Calculated properties

C1 Ta2 (space group P-3m1), hydrogen diffusing interstitially, excluding tunneling effects, slowest principal axis of D, parallel to [001]
functional: r²SCAN+rVV10 + harmonic transition-state theory on rescaled r²SCAN geometries and vibrations
remark: not checked against measurements
log10 of the diffusion coefficient in m²/s at 100 °C: -44.5
log10 of the diffusion coefficient in m²/s at 400 °C: -27.0
log10 of the diffusion coefficient in m²/s at 800 °C: -18.9
apparent activation energy of the diffusion coefficient at 400 °C: 2.91 eV
common logarithm of the diffusion frequency factor D₀ in m²/s at 400 °C: -5.2

substitutional chlorine impurity (Cl_O) in an amorphous oxide of In and Zn in the atomic ratio 1:2, at the oxygen position bound to zinc at 1.92, 1.99 and 2.08 Å and to indium at 2.10 Å before defect formation
functional: DFT-r2SCAN
remark: a learned potential made the glass; not checked against measurements; one site in one model; the ion has left its site, so it's more like an interstitial near a neutral vacancy; in a larger cell the conduction band may take its electrons
transition level (+1/-1) below E_c: -1.61 eV

amorphous indium zinc oxide with an atomic In:Zn ratio of 1:1, O atom (bonded to 2 In and 1 Zn; 2.57 Å from the defect) at an O vacancy (charge +2; the missing O was bonded to 2 In and 1 Zn; nearest metals In at 2.1 Å, Zn at 2.2 Å, In at 2.3 Å, Zn at 2.9 Å and In at 2.9 Å)
functional: HSE06 on r²SCAN geometries
remark: such values missed their lab check; a learned potential made the glass
¹⁷O C_Q: 5.99 MHz

a shorted capacitor of polar (Pca21) Hf0.5Zr0.5O2 (001) between Mo(110) electrodes, 8 cation planes thick, ordered alloy, bcc Mo strained to fit the film, abrupt single-domain model, polarization counted from cubic fluorite, with 1/2 O removed and 1/2 F added for each outermost cation at its top interface, polarized toward the top interface, at the interface that the polarization points toward
functional: r²SCAN+rVV10
remark: not checked against measurements
areal number density of film O to electrode Mo contacts: 5.0 per nm²
shortest O(film)–Mo(electrode) distance: 2.09 angstrom
average O(film)–Mo(electrode) contact distance: 2.18 angstrom
areal number density of film F to electrode Mo contacts: 3.8 per nm²
shortest F(film)–Mo(electrode) distance: 2.23 angstrom
average F(film)–Mo(electrode) contact distance: 2.31 angstrom

amorphous multicomponent oxide with In, Ga and Zn cations in a mole ratio of 1:1:4, O atom (bonded to 1 Ga and 3 Zn; to 1 Ga and 2 Zn without the defect; 3.07 Å from the defect) at an O vacancy (charge 0; the missing O was bonded to 1 In, 1 Ga and 1 Zn; nearest metals Ga at 1.4 Å, Zn at 1.5 Å, In at 2.8 Å, Ga at 3.3 Å and Zn at 3.5 Å)
functional: HSE06 on r²SCAN geometries
remark: such values missed their lab check; a learned potential made the glass
¹⁷O C_Q: 2.28 MHz

a shorted capacitor of polar (Pca21) HfO2 (001) between Nb-ended NbN(111) electrodes, 8 cation planes thick, rock-salt NbN strained to fit the film, abrupt single-domain model, polarization counted from cubic fluorite
functional: spin-polarized r²SCAN+rVV10 on geometries relaxed without spin
remark: the same calculation in HSE06 missed its lab check
electron Schottky barrier height with polarization pointing away from the interface: 1.39 eV
electron Schottky barrier height with polarization pointing toward the interface: 2.04 eV
Φ_p (P pointing away from the interface): 3.62 eV
p-type Schottky barrier with polarisation pointing towards the interface: 2.97 eV

bare Cu(111) versus methylated amorphous SiO2 (a model of SiOCH), with 2.8 Si-CH3 and 1.4 OH per nm², initial uptake of bis(ethylcyclopentadienyl)ruthenium after the inhibitor trichloro(propyl)silane (100 Pa; a full layer wherever it stays), precursor at 10 Pa
functional: transition-state theory on optB88-vdW//r²SCAN+rVV10 (no better than guessing on published processes)
remark: r2SCAN+rVV10 missed its lab check on sticking probabilities; first steps on ideal surfaces, not a film's selectivity; one patch of a glass that a learned potential made; the limits are for a further step that takes 1 s or no time; the slab may have a lower form; this approach missed its lab check on selectivity; uptake on Cu(111) may be too high; uptake on SiOCH may be too high
lower limit of the common logarithm of the Cu(111)-to-SiOCH uptake-rate ratio at 150 °C: 9.4
lower limit of the common logarithm of the Cu(111)-to-SiOCH uptake-rate ratio at 250 °C: 9.8
lower limit of the common logarithm of the Cu(111)-to-SiOCH uptake-rate ratio at 350 °C: 7.6
upper limit of log10(R_Cu(111)/R_SiOCH) for uptake at 150 °C: 18.1
upper limit of log10(R_Cu(111)/R_SiOCH) for uptake at 250 °C: 13.2
upper limit of log10(R_Cu(111)/R_SiOCH) for uptake at 350 °C: 10.4

one Cu atom on free-standing graphene with a six-atom hole (one ring) whose 6 rim atoms are replaced by O, where it lands
functional: r²SCAN+rVV10
remark: this method missed its lab check
out-of-plane distance from the centre plane of the sheet: 2.06 angstrom